Computed values

Crystal & System & Method & Remark & Result \\
\hline
amorphous oxide of Ga and Zn in the atomic ratio 1:1 & O atom (bonded to 2 Ga and 1 Zn; 3.41 Å from the defect) at an O vacancy holding one H (charge +1; as H on metal; the missing O was bonded to 3 Ga; nearest metals Ga at 1.9 Å, Ga at 2.4 Å, Ga at 2.8 Å, Zn at 2.9 Å and Zn at 3.4 Å) & HSE06 on r2SCAN geometries & such values missed their lab check; a learned potential made the glass & quadrupole coupling C_Q of ¹⁷O 4.94 MHz \\
amorphous In-Ga-Zn oxide (In:Ga:Zn = 1:4:1) & O atom (bonded to 2 Ga and 1 Zn at 1.83 to 1.98 Å), defect-free, quenched sample 6 & HSE06 on r2SCAN geometries & such values missed their lab check; a learned potential made the glass & quadrupole coupling C_Q of ¹⁷O 6.11 MHz \\
amorphous oxide of Ga and Zn in the atomic ratio 5:1 & O atom (bonded to 3 Ga; 3.17 Å from the defect) at interstitial H (charge -1; as H on metal; nearest metals Ga at 1.5 Å, Zn at 2.2 Å, Ga at 2.7 Å, Ga at 3.0 Å and Ga at 3.3 Å) & HSE06 on r2SCAN geometries & such values missed their lab check; a learned potential made the glass; usually not the lowest form at this charge; includes a lasting rearrangement of the glass & quadrupole coupling C_Q of ¹⁷O 4.30 MHz \\
amorphous oxide of In and Zn in the atomic ratio 1:5 & O atom (bonded to 4 Zn; 3.76 Å from the defect) at an O vacancy holding two H (charge +2; as one H on metal and a hydroxyl; the missing O was bonded to 4 Zn; nearest metals Zn at 1.9 Å, Zn at 2.0 Å, Zn at 2.2 Å, Zn at 2.4 Å and Zn at 2.7 Å) & r2SCAN & such values missed their lab check; a learned potential made the glass & quadrupole coupling C_Q of ¹⁷O -2.41 MHz; field-gradient asymmetry η 0.77 \\
a-InGaZnO (In:Ga:Zn = 4:1:1) & O atom (bonded to 1 In, 1 Ga and 1 Zn; 3.44 Å from the defect) at interstitial H (charge -1; as a hydroxyl; nearest metals Zn at 2.4 Å, In at 2.7 Å, In at 3.1 Å, Ga at 3.1 Å and Ga at 3.2 Å) & HSE06 on r2SCAN geometries & such values missed their lab check; a learned potential made the glass; it may ionize in a larger cell; metals trap two of the electrons, and in HSE06 such forms are almost never as stable as charge +1; includes a lasting rearrangement of the glass & quadrupole coupling C_Q of ¹⁷O 4.18 MHz \\
amorphous oxide of In and Ga in the atomic ratio 1:5 & O atom (bonded to 3 Ga; to 1 In and 2 Ga without the defect; 3.96 Å from the defect) at an O vacancy (charge +2; the missing O was bonded to 3 Ga; nearest metals Ga at 2.1 Å, Ga at 2.4 Å, Ga at 3.0 Å, Ga at 3.1 Å and Ga at 3.6 Å) & LAK on r2SCAN geometries & such values missed their lab check; a learned potential made the glass; includes a lasting rearrangement of the glass & quadrupole coupling C_Q of ¹⁷O 2.36 MHz \\
amorphous oxide of In and Ga in the atomic ratio 1:2 & O atom (bonded to 1 In and 2 Ga; 2.89 Å from the defect) at interstitial H (charge -1; as a hydroxyl; nearest metals Ga at 2.5 Å, In at 2.7 Å, Ga at 3.1 Å, In at 3.2 Å and Ga at 3.2 Å) & LAK on r2SCAN geometries & such values missed their lab check; a learned potential made the glass; the structure isn't a minimum in HSE06; metals trap two of the electrons, and in HSE06 such forms are almost never as stable as charge +1; includes a lasting rearrangement of the glass & quadrupole coupling C_Q of ¹⁷O 4.92 MHz \\
amorphous oxide of In and Zn in the atomic ratio 5:1 & O atom (bonded to 3 In; to 4 In without the defect; 2.61 Å from the defect) at an O vacancy holding one H (charge +1; as H on metal; the missing O was bonded to 3 In; nearest metals In at 1.9 Å, In at 2.0 Å, In at 2.1 Å, In at 3.6 Å and In at 3.7 Å) & LAK on r2SCAN geometries & such values missed their lab check; a learned potential made the glass & quadrupole coupling C_Q of ¹⁷O 3.71 MHz \\